{"compound": "IrBe2", "space_group": "No. 70", "method": "r2SCAN+rVV10", "magnetic moment per atom [μB/atom]": 0.00}
{"compound": "Zr3B2C2", "space_group": "No. 166", "method": "PBEsol", "magnetic moment per atom [μB/atom]": 0.00}
{"compound": "NaCd11In2", "space_group": "No. 72", "method": "r2SCAN", "magnetic moment per atom [μB/atom]": 0.00}
{"compound": "inverse perovskite Ti3InN", "method": "r2SCAN", "magnetic moment per atom [μB/atom]": 0.00}